Calculated properties

BaAg₂NbS₄ in I222, orthorhombic by r²SCAN -> ΔE_f -1.05 eV atom⁻¹
YCoAl₂ in Cmcm, orthorhombic by DFT-LDA (remark: doubtful: it includes the strain energy of another functional's geometry) -> ΔE_f -0.58 eV atom⁻¹
ordered Cd₀.₃₇₅Zn₀.₆₂₅S in P3m1, trigonal by GGA-PBEsol -> ΔE_f -0.73 eV atom⁻¹
PdCu3N in Pm-3m by HSE -> ΔE_f 0.04 eV atom⁻¹
CaSn₂Te₃ in P-3m1, trigonal by GGA-PBEsol -> ΔE_f -0.71 eV atom⁻¹
Ga₂AlP₂Bi in I-4m2, tetragonal by r²SCAN -> ΔE_f -0.32 eV atom⁻¹
NaSrZnBi in F-43m, cubic by RPA@r2SCAN -> ΔE_f -0.52 eV atom⁻¹
chalcopyrite ZnGeAs₂ by PET-OMAD-S+D3(BJ) (machine-learned potential) -> ΔE_f -0.07 eV atom⁻¹ [measured: formation enthalpy = -73.2 kJ/mol]
ZrNbRu₂ in P4/mmm, tetragonal by r²SCAN -> ΔE_f -0.46 eV atom⁻¹
ZrTi₂CuGa₂ in I4/mmm, tetragonal by HSE -> ΔE_f -0.35 eV atom⁻¹
Sc₂InS in R3m, rhombohedral by HSE -> ΔE_f -1.27 eV atom⁻¹
PbHg₂ZnS₄ in I-42m, tetragonal by r²SCAN -> ΔE_f -0.45 eV atom⁻¹